Within r2SCAN+rVV10, WTe₂ (space group C2/m) is found to have a calculated density of 9.21 g/cm^3, a signed distance to the hull of all other phases (positive above) of -70 meV per atom, an E_coh of 4.58 eV atom⁻¹ and a total DOS at the Fermi energy of 0.15 per eV per atom. In experiments on WTe2 (Pmn21), the density is 9.43 g/cm³. Ra₃Ge₂Si₂Se (space group Ima2) was studied in r2SCAN+rVV10, where its calculated density equals 6.03 g/cm^3, its signed distance to the hull of all other phases (positive above) equals -12 meV per atom and its E_coh equals 4.12 eV atom⁻¹. Within DFT-r2SCAN, Al₂YN₃ (space group Cmc2₁) is found to have a calculated density of 4.12 g/cm^3, a signed distance to the hull of all other phases (positive above) of 99 meV per atom and an E_coh of 5.92 eV atom⁻¹. Within DFT-r2SCAN, ThY₄N₅ (space group R3̄m) is found to have a calculated density of 7.17 g/cm^3, a signed distance to the hull of all other phases (positive above) of 24 meV per atom, an E_coh of 6.53 eV atom⁻¹ and a total DOS at the Fermi energy of 0.17 per eV per atom.